DFT results

Al on Si's site near the interface of SiO2 on the polar faces of 4H-SiC, 1.4 Å into the 4H-SiC from interface 2, the C face, (000-1), of 4H-SiC against SiO2, at a site bonded to 4 C
functional: r2SCAN meta-GGA
remark: one site in one model; includes a wider rearrangement of the stack; the same calculation in HSE06 missed its lab check
effective correlation energy U_eff at charge state 0: 1.91 eV

near-interface Si vacancy in SiO<sub>2</sub>/Si<sub>0.5</sub>Ge<sub>0.5</sub>(001) with the Si<sub>0.5</sub>Ge<sub>0.5</sub> strained to match Si, 4.9 Å into Si<sub>0.5</sub>Ge<sub>0.5</sub> from interface 1, local environment 2 Ge + 2 Si
functional: TASK
remark: one site in one model; a nearby site is lower; a lower state of another sort isn't counted; a broken-symmetry spin state; the same calculation in HSE06 missed its lab check
effective correlation energy U_eff at charge state 0: 0.57 eV
effective correlation energy U_eff at charge state -1: 0.25 eV

Ga vacancy near the SiO<sub>2</sub> interface on both polar faces of Al<sub>0.25</sub>Ga<sub>0.75</sub>N, d = 5.8 Å from interface 1 on the Al<sub>0.25</sub>Ga<sub>0.75</sub>N side, metal-polar Al<sub>0.25</sub>Ga<sub>0.75</sub>N (0001) contacting SiO<sub>2</sub>, 4×N coordination
functional: TASK
remark: one site in one model; not converged with the cell's size; an unsure charge correction; a broken-symmetry spin state; the same calculation in HSE06 missed its lab check
effective correlation energy U_eff at charge state -1: 0.72 eV

an Al vacancy near the interface of pseudomorphic Al0.25Ga0.75N on GaN(0001), 4.2 Å into the Al0.25Ga0.75N from interface 1, the Ga face, (0001), of GaN against Al0.25Ga0.75N, at a site bonded to 4 N
functional: HSE06 hybrid DFT
remark: one site in one model; the defect moves or rebonds away from this site; a broken-symmetry spin state; this method missed its lab check
effective correlation energy U_eff at charge state +2: 0.17 eV
effective correlation energy U_eff at charge state +1: -0.33 eV

Ti on Hf's site near the interface of monoclinic HfO2(001) on amorphous SiO2, 0.8 Å into the monoclinic HfO<sub>2</sub> layer from interface 2, 7-fold coordinated by O
functional: HSE06 hybrid DFT
remark: one site in one model; a lower electronic state wasn't relaxed; this method missed its lab check
effective correlation energy U_eff at charge state -1: 1.82 eV

Si vacancy near the interface of HfO<sub>2</sub>/SiO<sub>2</sub> on (110)-oriented Si, 4.4 Å into the Si from interface 4, the lower (110) face of Si against SiO2, at a site bonded to 4 Si
functional: r2SCAN meta-GGA
remark: one site in one model; a nearby site is lower; a lower state of another sort isn't counted; a broken-symmetry spin state; the same calculation in HSE06 missed its lab check
effective correlation energy U_eff at charge state 0: 0.57 eV
effective correlation energy U_eff at charge state -1: 0.34 eV

O at an interstitial site in low-density amorphous InGaZnO<sub>4</sub>, ρ = 5.53 g cm⁻³, at a site where it rests at charge 0 as a peroxide ion, with O bonded to Zn at 1.89 Å, In at 2.10 Å, and O bonded to Ga at 1.88 Å, Zn at 2.13 Å
functional: r2SCAN meta-GGA
remark: a learned potential made the glass; not checked against measurements, and a related check on crystals missed; a single hole may be bound too weakly; one site in one model; the holes would rather be in the valence band
effective two-electron correlation energy (U_eff): 0.78 eV

near-interfacial V_Si center in a HfO<sub>2</sub>-on-Si(001) stack, in Si, d = 1.7 Å from interface 1 (top Si(001) face/HfO<sub>2</sub>), site CN = 4 (Si)
functional: HSE06 hybrid DFT
remark: one site in one model; the defect moves or rebonds away from this site; includes a wider rearrangement of the stack; the carrier is trapped on other atoms nearby; not converged with the cell's size; this method missed its lab check
effective correlation energy U_eff at charge state -1: -0.36 eV

an As vacancy near the interface of HfO2 on In-terminated InAs(001), 1.9 Å into the InAs from interface 1, the upper cation-terminated (001) face of InAs against HfO2, at a site bonded to 4 In
functional: HSE06 hybrid DFT
remark: one site in one model; not converged with the cell's size; this method missed its lab check
effective correlation energy U_eff at charge state +2: -0.33 eV
effective correlation energy U_eff at charge state +1: 0.80 eV

V_O near the Al<sub>2</sub>O<sub>3</sub>/Si(001) interface, 5.3 Å deep in a-Al<sub>2</sub>O<sub>3</sub> on the lower Si(001) face, interface 2, 3 Al neighbours
functional: HISS
remark: one site in one model; includes a wider rearrangement of the stack; not converged with the cell's size; a lower structure may be missing; the same calculation in HSE06 missed its lab check
effective correlation energy U_eff at charge state +1: -0.80 eV

In vacancy near where Al<sub>2</sub>O<sub>3</sub> meets the cation-terminated (001) face of In<sub>0.5</sub>Ga<sub>0.5</sub>As, 9.3 Å into the In0.5Ga0.5As from interface 2, the lower cation-terminated (001) face of In0.5Ga0.5As against Al2O3, at a site bonded to 4 As
functional: HSE06 hybrid DFT
remark: one site in one model; the defect moves or rebonds away from this site; not converged with the cell's size; this method missed its lab check
effective correlation energy U_eff at charge state +1: 0.88 eV
effective correlation energy U_eff at charge state 0: -0.44 eV
effective correlation energy U_eff at charge state -1: 0.11 eV

interstitial H near the interface of nitrided SiO2 on Si(110), 9.4 Å deep in the Si from interface 1, bonds to 2 Si at charge +1 vs. 1 Si at charge -1
functional: HSE06 hybrid DFT
remark: one site in one model; its depth differs with its charge; this method missed its lab check
effective correlation energy U_eff at charge state 0: -0.23 eV

substitutional Zn on an Hf site near the amorphous HfO<sub>2</sub>/amorphous InGa<sub>3</sub>Zn<sub>2</sub>O<sub>8</sub> interface, d = 5.6 Å from interface 2 into a-HfO<sub>2</sub>, local coordination 7 × O
functional: HISS
remark: one site in one model; includes a wider rearrangement of the stack; involves a charge at which the stack's own anions bond to each other; not converged with the cell's size; the same calculation in HSE06 missed its lab check
effective correlation energy U_eff at charge state +1: -1.09 eV
effective correlation energy U_eff at charge state 0: 1.39 eV
effective correlation energy U_eff at charge state -1: -0.64 eV

O vacancy near the interface of orthorhombic Hf<sub>0.5</sub>Zr<sub>0.5</sub>O<sub>2</sub>(100) on amorphous Al<sub>2</sub>O<sub>3</sub>, 0.8 Å into the orthorhombic Hf0.5Zr0.5O2 from interface 1, at a site bonded to 1 Al + 1 Hf + 1 Zr
functional: TASK
remark: one site in one model; the same calculation in HSE06 missed its lab check
effective correlation energy U_eff at charge state +1: 0.25 eV

an As vacancy near the interface of pseudomorphic Al0.25Ga0.75As on GaAs(001), 7.8 Å into the Al0.25Ga0.75As from interface 2, at a site bonded to 1 Al + 3 Ga
functional: r2SCAN meta-GGA
remark: one site in one model; not converged with the cell's size; the same calculation in HSE06 missed its lab check
effective correlation energy U_eff at charge state -1: 0.44 eV
effective correlation energy U_eff at charge state -2: -0.02 eV

interstitial H near the interface of Si3N4 on GaN(1-100), 2.2 Å into the GaN from interface 2, bonded to 1 N at charge +1, bonded to 3 Ga at charge -1
functional: r2SCAN meta-GGA
remark: one site in one model; its rebonding leaves an atom further out short of a bond; the defect moves or rebonds away from this site; the H stays a proton, with its electrons on the stack's own atoms; the same calculation in HSE06 missed its lab check
effective correlation energy U_eff at charge state 0: -0.48 eV

an As vacancy near the interface of pseudomorphic In0.5Ga0.5P on GaAs(001), 7.7 Å into the GaAs from interface 1, at a site bonded to 4 Ga
functional: HSE06 hybrid DFT
remark: one site in one model; the defect moves or rebonds away from this site; not converged with the cell's size; this method missed its lab check
effective correlation energy U_eff at charge state -1: 0.56 eV
effective correlation energy U_eff at charge state -2: -0.46 eV

N_O defect in a-Ga-Zn-O (Ga/Zn = 5/1), mean across sites
functional: DD-PBE0
remark: a learned potential made the glass; not checked against measurements, and a related check on crystals missed; a single hole may be bound too weakly
effective two-electron correlation energy (U_eff): 0.14 eV

O_i near the o-Hf<sub>0.5</sub>Zr<sub>0.5</sub>O<sub>2</sub>(100)/a-SiO<sub>2</sub> interface, depth 0.5 Å in amorphous SiO<sub>2</sub> measured from interface 2, bonds to 1 O and 1 Zr in the 0 charge state and to 1 Hf, 1 Si and 1 Zr in the -2 state
functional: HSE06 hybrid DFT
remark: one site in one model; the defect moves or rebonds away from this site; this method missed its lab check
effective correlation energy U_eff at charge state -1: -0.10 eV